crystal  symmetry  case  theory  remark  result
Ca4Zn4As3PH4  Cm  -  r2SCAN  -  theoretical Eg 1.26 eV
titanium sesquioxide  -  (11-20) slab, approximately 8 Å thick, with Se on the outermost O sites  r2SCAN  -  workfunction 4.71 eV
ordered Hf0.5Zr0.5TaSn  Fmm2  -  optPBE-vdW  -  volume 21.4 Å³/atom
CaLa2Cu3  P4/mmm  -  r2SCAN  -  volume 23.6 Å³/atom
Ca3Mg4 (0001)  P6_3/m  13.6-Å-thick slab  LDA  -  average DOS within approximately ±0.2 eV of the Fermi level 0.886 states/eV per atom
ordered BaS0.25Se0.75 (11-20)  R-3m  9.2-Å-thick slab  PBEsol  -  E_vac − E_CBM 2.05 eV
InRhF6  C2/m  nanosheet, number of layers: 1  rVV10  -  hole effective mass (harmonic mean over directions) 5.099 m_0
IrIn5  Pmma  neutral indium vacancy (V_In) (site 3 of 4), supercell of 24 atoms, under indium-rich conditions  HSE06  doubtful: it includes the strain energy of another functional's geometry  formation energy E_f 0.91 eV